Calculated properties

Formula, Symmetry, System, Functional, Remark, Result
am-SiO2 with a surface F concentration of 4.1 at./nm², -, "C atom (bonded to H, 2 C and Hf; one of 8 alike) of intact adsorbed Hf(MeCp)2Me(OMe), coverage 0.69 × 10¹⁴ cm⁻²", PBEsol ΔSCF on r2SCAN+rVV10 geometries, "not checked against measurements; one small patch, and a learned potential made the glass; the surface is metastable, as it has a lower form; partly dissociated, with a bond stretched by over 18%", "core-level C 1s binding-energy shift (relative to C bonded to H, 2 C and Hf in gaseous Hf(MeCp)2Me(OMe), a mean over 8 such atoms) 0.54 eV"
"aqueous cleavage of the Ga-O bond of Ga(OH)2(H2O)-OSn(OH)3 (a cluster model of an oxide of In, Ga, Zn or Sn, such as IGZO or ITO) by HF2⁻", -, "plus 3 explicit H2O, etchant conc. 1 M, route beginning with attachment of the incoming group to the metal", PBE0-D3(BJ)/SMD//B3LYP-D4, "this method missed its lab check; the metal has fewer neighbors than in many solids, so may react far more easily than its film; the metal may hold too few waters; ωB97M-V's barriers on metals are below measured ones; forms with a further bridge, which can be much lower, were left out", "Gibbs energy barrier at 25 °C (largest rise from the reactants or any minimum reached first) 27.4 kJ/mol; log10 of the Eyring rate per bond in s⁻¹ (25 °C, 1 mol/L of etchant) 8.0"
F-43m ZnSe containing 6.9×10²⁰ cm⁻³ of P_Se defects (3.12% of Se sites), -, "neutral dopants arranged periodically, cell fixed to the undoped r2SCAN cell", DFT (r2SCAN), the same calculation in HSE06 missed its lab check, change from spin-orbit coupling in the optical effective mass (undoped host with as many holes in rigid bands) 22 %
2H-aluminium nitride, -, "complex of Al-site Ca and N-site S (CaAl–SN), most stable geometry for each charge state", DD-r2SCAN, not checked against measurements, relaxation volume (charge 0) 23.9 Å³; slope of the formation energy with tensile biaxial strain in the (001) plane (charge 0) -601 meV/%; slope of the formation energy with tensile strain under uniaxial stress along [100] (charge 0) -214 meV/%
hexagonal vanadium(III) nitride, "P-6m2, #187", "vacancy-assisted Sc migration, substitutional on the V site, paired with a V vacancy, chemical potentials limited by the elemental phases or spontaneous vacancy formation, competing compounds neglected", PBEsol on r2SCAN geometries, the same calculation in r2SCAN missed its lab check; a structure wasn't relaxed in its final electronic state; diffusion in real samples may be far faster, activation energy of diffusion with equilibrium vacancies (V-rich) 6.85 eV; activation energy of diffusion with equilibrium vacancies (N-rich) 4.09 eV
amorphous In-Ga-Zn oxide (In:Ga:Zn = 3:2:1), -, "O atom (bonded to 3 In; 3.50 Å from the defect) at interstitial H (charge -1; as H on metal; nearest metals In at 1.8 Å, In at 1.9 Å, In at 2.7 Å, In at 3.0 Å and Zn at 3.2 Å)", HSE06 on r2SCAN geometries, such values missed their lab check; a learned potential made the glass; usually not the lowest form at this charge, quadrupole coupling C_Q of ¹⁷O 2.82 MHz
"indium gallium oxide (amorphous, 1 In per 2 Ga)", -, "O atom (bonded to 2 In and 1 Ga; 2.52 Å from the defect) at an O vacancy with two H 3.5 and 4.1 Å away (charge 0; as two H on metals; the missing O was bonded to 1 In and 2 Ga; the metals nearest to the vacant site are Ga at 2.0 Å, In at 2.0 Å, Ga at 2.3 Å, In at 3.0 Å and In at 3.5 Å)", DFT (r2SCAN), not checked against measurements; a learned potential made the glass; with the core hole its sign may differ, initial-state O 1s binding-energy shift (relative to its element's mean in the defect-free film) -0.17 eV; initial-state O 1s binding-energy shift (relative to the same atom without the defect) -0.03 eV
hexagonal carborundum, "P6_3mc, #186", "substitutional P on the C site at the Si core of the basal 30° Shockley partial dislocation, 4H polytype, Burgers vector 1/3⟨1-100⟩, line along ⟨11-20⟩, glide plane (0001), core structure: glide set, with its core atoms paired along the line, one defect per 12.3 Å of line", DFT (r2SCAN), this method missed its lab check in Si, "binding energy to the dislocation (positive if they attract, charge +1) 0.99 eV"
gaseous TaF2(NH2), -, name: amidodifluorotantalum, binary-encounter-Bethe (BEB) theory on G0W0 levels//ωB97X-D3(BJ), not checked against measurements, peak total electron-impact ionization cross section 10.4 Å²; electron energy at the peak of the ionization cross section 82 eV
"Si0.5Ge0.5(100) with OH bonded to each dimer's Si and H bonded to its Ge, alternating from side to side along the dimer row", -, "band of the Si-O stretch of OH bonded to Si (mixed with the bend of OH bonded to Si; motion of the slab's own bonds; the lower in wavenumber of 2 such; 3 modes per cell) at the reacting site before the step O-H* + HfCl4 → O-HfCl3* + HCl, cell area 1.2 nm²", r2SCAN+rVV10, one random arrangement of the alloy, harmonic wavenumber (intensity-weighted mean) 807 cm-1; harmonic wavenumber with D in place of H 750 cm-1
Mo substituting for Al at the Σ5 (310)[001] symmetric tilt grain boundary in IrAl with the CsCl structure, -, 1 solute atom per 0.85 nm², DFT-PBEsol, not checked against measurements, Rice-Wang change in the work of separation per solute atom (negative if embrittling) (solute left where the cleavage finds it) 1.12 eV
reaction Rh(acac)(cod)* → Rh(acac)* + cod* on Rh(111) precovered with 4.5 C2H5 per nm², -, "1.57 nm² cell, acac: acetylacetonate, cod: 1,5-cyclooctadiene", RPBE//rev-vdW-DF2, "the reactant is unbound in this method, so this means little", activation barrier from the adsorbed reactant 3.41 eV
cubic molybdenum, "Im-3m, #229", "interstitial carbon atom paired with a substitutional phosphorus atom on the molybdenum site, supercell: 108 sites, separation: 2.76 Å, shared host neighbors: none, Mo neighbors of C: 5", RPBE on rescaled r2SCAN geometries, "not checked against measurements; the interaction reaches far, so further shells and periodic images may matter", binding energy (positive if they attract) -0.476 eV
ferroelectric LiTaO3, R3c, "Pd on Li's site, with the pure elements as reservoirs", r2SCAN with HSE06 band edges, not checked against measurements, formation energy with Fermi level in mid gap 4.56 eV; most stable charge with Fermi level in mid gap 1 e
gaseous ZnMe(OAc), -, name: (acetato)(methyl)zinc, binary-encounter-Bethe (BEB) theory on G0W0 levels//ωB97X-D3(BJ), not checked against measurements, electron energy at the peak of the ionization cross section 92 eV
wurtzite ZnO doped with 16.7% Co on the cation sites, -, "fully relaxed, single Zn40Co8O48 SQS", hybrid DFT (HSE06), not checked against measurements; an electronic state is unsure, electromechanical coupling kt² 6.8 %